Compound	Method	Remark	Energy change on adsorbing an isolated atom on the surface (negative if bound) [eV]
a single O adatom on Ag(100)	r2SCAN+rVV10	not checked against measurements	-3.840
C_1 on Nb(100)	r2SCAN+rVV10	not checked against measurements	-9.526
isolated Au adatom on Mo(110) under 1.5% biaxial compressive strain	RPBE	the same calculation in r2SCAN+rVV10 missed its lab check on metal adatoms	-3.140
single nitrogen adatom on a bare TiC(100) surface	RPBE	not checked against measurements	-5.104
individual tungsten atom adsorbed on Si(111) whose outermost atoms are each terminated by one fluorine atom	r2SCAN+rVV10	this method missed its lab check on metal adatoms; a lower site may have been missed; the adatom is metastable, as it's lower once it enters or rearranges the surface; an idealized termination	-3.430
isolated Co adatom on Rh(111) under 1.5% biaxial compressive strain	RPBE	the same calculation in r2SCAN+rVV10 missed its lab check on metal adatoms	-3.144
single Co adatom on 3% biaxially tensile-strained Cu(110)	r2SCAN+rVV10	this method missed its lab check on metal adatoms; the adatom is metastable, as it's lower once it enters or rearranges the surface	-3.811
a single Pt adatom on Ni(111) under 1.5% of biaxial compression	r2SCAN+rVV10	this method missed its lab check on metal adatoms	-5.042